Crystal & Symmetry & Theory & Result \\
\hline
SnAg$_{6}$Ca$_{12}$ & Im-3 & r²SCAN & EFG tensor eigenvalue V$_{zz}$ for Ca 1.10 ×10²¹ V/m²; electric field gradient asymmetry η at the calcium nucleus 0.12; magnitude of the Ca quadrupole coupling constant 1.09 MHz; highest NQR transition frequency for Ca 0.233 MHz; EFG tensor eigenvalue V$_{zz}$ for Ag 8.50 ×10²¹ V/m²; electric field gradient asymmetry η at the silver nucleus 0.62 \\
AgPd(BF4)F2 & P1 & r²SCAN & EFG tensor eigenvalue V$_{zz}$ for Ag 5.76 ×10²¹ V/m²; electric field gradient asymmetry η at the silver nucleus 0.83; EFG tensor eigenvalue V$_{zz}$ for B -0.54 ×10²¹ V/m²; electric field gradient asymmetry η at the boron nucleus 0.96; magnitude of the B quadrupole coupling constant 0.533 MHz; highest NQR transition frequency for B 0.305 MHz \\
Au$_{2}$LaGe$_{2}$ & P4/nmm & r²SCAN & EFG tensor eigenvalue V$_{zz}$ for La 2.31 ×10²¹ V/m²; electric field gradient asymmetry η at the lanthanum nucleus 0.00; magnitude of the La quadrupole coupling constant 11.5 MHz; highest NQR transition frequency for La 2.47 MHz \\
MnZn$_{2}$Te$_{3}$ & Cc & r2SCAN+rVV10 & EFG tensor eigenvalue V$_{zz}$ for Mn 0.27 ×10²¹ V/m²; electric field gradient asymmetry η at the manganese nucleus 0.68; magnitude of the Mn quadrupole coupling constant 2.13 MHz; highest NQR transition frequency for Mn 0.595 MHz \\